DFT results

| compound | case | functional | remark | binding energy (positive if bound) relative to 2 separate atoms of interstitial H 5.3 Å into the amorphous Al2O3 (Fermi level at the CBM of β-Ga2O3) [eV] |
|---|---|---|---|---|
| O vacancy with added 2 H near the interface of amorphous Al2O3 on β-Ga2O3(-201) | 1.1 Å into the amorphous Al2O3 from interface 1 | DFT-r2SCAN | one site in one model; includes a wider rearrangement of the stack; not checked against measurements | -0.16 |